Computed values

NbVMoO6 (C2/c) by r2SCAN+U → linear pressure coefficient of E_g -8.4 meV/GPa, calculated V(dE_g/dV) 1.83 eV, calculated volume deformation potential of the minimum direct band gap 1.56 eV, volume dependence of the magnetic moment, ∂ln m/∂ln V 0.28, bulk modulus (K) 217 GPa
K5AtO6 (C2/m) by r²SCAN → mean Bader effective charge Q_B of K 0.83 e, mean Bader effective charge Q_B of At 3.21 e, mean Bader effective charge Q_B of O -1.23 e
Mg8Pt2Ag (Imm2) by r²SCAN → unscreened free-electron (Drude) plasma energy 5.79 eV, smallest eigenvalue of the unscreened plasma frequency tensor 5.28 eV, energy of the lowest plasmon mode 11.51 eV, −ε′/ε″ (633 nm) 0.88, solar absorptivity of the opaque material 22 %, T_lum (film thickness 10 nm) 26 %
TiNb2Mo (P4/mmm) by r²SCAN → unscreened free-electron (Drude) plasma energy 5.34 eV, smallest eigenvalue of the unscreened plasma frequency tensor 4.28 eV, energy of the lowest plasmon mode 10.48 eV, −ε′/ε″ (633 nm) 0.08, solar absorptivity of the opaque material 34 %, T_lum (film thickness 10 nm) 18 %
Sr2PtCmO6 (P21/c) by r²SCAN → average Bader volume of Sr 16.6 Å^3, average Bader volume of Pt 12.0 Å^3, mean Bader volume per curium atom 15.6 Å^3, average Bader volume of O 13.4 Å^3
ZrNb3In2C2 (P3m1) by r²SCAN → ⟨ε_2^inter⟩ (800–2500 nm) 29
NaWF6 (C2/m) by r2SCAN+U → conduction-band density-of-states effective mass 16 m0, N_c at 300 K 1.6e+21 cm⁻³, energy of the next same-spin conduction band above the lowest conduction band 0.00 eV, separation between E_c↑ and E_c↓ 0.48 eV, valence-band density-of-states effective mass 19 m0, hole effective density of states (Nv) at 300 K 2.1e+21 cm⁻³
C16H15NO5S (P-1) by r2SCAN+rVV10 → cell volume per atom 9.7 Å^3/atom
KBi(SO4)2 (R32) by r²SCAN → average electron effective mass 7.00 m0
ZnMnScS4 (Imma) by r²SCAN → ρλ along the worst axis 89.7 ×10⁻¹⁶ Ω m², spin polarization P of the electric current 100 %
Y6As2PSe3 (C2/m) by r²SCAN → elastic constant C11 179 GPa, elastic constant C12 29.2 GPa, elastic constant C13 32.9 GPa, elastic constant C22 153 GPa, elastic constant C23 68.8 GPa, elastic constant C33 144 GPa
Na2TlAsBr6 (R3) by r2SCAN+rVV10 → per-atom electron population of the occupied Br(4p) states 5.4, Br 4p-band center vs. VBM (occupied states) -2.10 eV
Hf3Fe2Co (P4/mmm) by r²SCAN → partial DOS of Hf 5d states at E_F per eV and Hf atom 0.38, partial DOS of Fe 3d states at E_F per eV and Fe atom 0.34, partial DOS of Co 3d states at E_F per eV and Co atom 0.29
RaSrInSbO6 (F-43m) by r2SCAN shifted to the HSE06 gap → static refractive index n(0) 1.96, high-frequency dielectric constant ε_∞ 3.86, refractive index at 589 nm 2.01, threshold energy for direct absorption of 1 per micrometer 3.09 eV, calculated absorption onset relative to the band gap 0.45 eV, threshold energy for direct absorption of 10 per micrometer 5.22 eV
NaNiHP2O7 (P-1) by r2SCAN+U → average spin moment per Ni atom including induced moments 2 Bohr magnetons
Na2Mn2Se3 (C2/c) by r²SCAN → effective hole mass along a direction tilted 7° from the normal to the a–b plane 1.6 m0, effective hole mass along a direction 7° from the a axis 3.7 m0, hole eff. mass (b direction) 9.3 m0